Computed values

Sc2NiOs3 (R-3m); DFT-r2SCAN; hyperbolic bandwidth 0.00 eV; mean imaginary dielectric constant ε₂ due to interband transitions at wavelengths of 800 to 2500 nm 52
ordered La2AsTe0.5S0.5 (No. 74); r²SCAN+rVV10; hyperbolic bandwidth 0.00 eV; mean imaginary dielectric constant ε₂ due to interband transitions at wavelengths of 800 to 2500 nm 2.4
Nb5Al4 (P63/mcm); DFT-r2SCAN; hyperbolic bandwidth 0.00 eV; mean imaginary dielectric constant ε₂ due to interband transitions at wavelengths of 800 to 2500 nm 44
SrScAu (P4/nmm); DFT-r2SCAN; hyperbolic bandwidth 0.00 eV; mean imaginary dielectric constant ε₂ due to interband transitions at wavelengths of 800 to 2500 nm 21
Mg2Ni2Ga (No. 71); DFT-r2SCAN; hyperbolic bandwidth 0.00 eV; mean imaginary dielectric constant ε₂ due to interband transitions at wavelengths of 800 to 2500 nm 17
SrGaSn (P3m1); DFT-r2SCAN; hyperbolic bandwidth 0.11 eV; mean imaginary dielectric constant ε₂ due to interband transitions at wavelengths of 800 to 2500 nm 6.5
Sn4P3 (No. 166); DFT-r2SCAN; hyperbolic bandwidth 0.00 eV; mean imaginary dielectric constant ε₂ due to interband transitions at wavelengths of 800 to 2500 nm 27
Ba3Rh2In3 (No. 63); DFT-r2SCAN; hyperbolic bandwidth 0.00 eV; mean imaginary dielectric constant ε₂ due to interband transitions at wavelengths of 800 to 2500 nm 33
Pd8Al2Si (No. 12); DFT-r2SCAN; hyperbolic bandwidth 0.00 eV; mean imaginary dielectric constant ε₂ due to interband transitions at wavelengths of 800 to 2500 nm 38
Sr4Mn3Ge3O15 (P63/m); r²SCAN+U; hyperbolic bandwidth 0.01 eV; mean imaginary dielectric constant ε₂ due to interband transitions at wavelengths of 800 to 2500 nm 0.47
Ba2MgAg7 (No. 115); DFT-r2SCAN; hyperbolic bandwidth 0.00 eV; mean imaginary dielectric constant ε₂ due to interband transitions at wavelengths of 800 to 2500 nm 33
NiRu4Al5 (P4/mmm); DFT-r2SCAN; hyperbolic bandwidth 0.00 eV; mean imaginary dielectric constant ε₂ due to interband transitions at wavelengths of 800 to 2500 nm 21
MgIrIn (No. 70); DFT-r2SCAN; hyperbolic bandwidth 0.00 eV; mean imaginary dielectric constant ε₂ due to interband transitions at wavelengths of 800 to 2500 nm 30
PdCuGa6 (No. 12); DFT-r2SCAN; hyperbolic bandwidth 0.00 eV; mean imaginary dielectric constant ε₂ due to interband transitions at wavelengths of 800 to 2500 nm 44
La6Zn5In (No. 65); DFT-r2SCAN; hyperbolic bandwidth 0.00 eV; mean imaginary dielectric constant ε₂ due to interband transitions at wavelengths of 800 to 2500 nm 32
Na3PtSb2 (No. 71); r²SCAN+rVV10; hyperbolic bandwidth 0.58 eV; mean imaginary dielectric constant ε₂ due to interband transitions at wavelengths of 800 to 2500 nm 3.6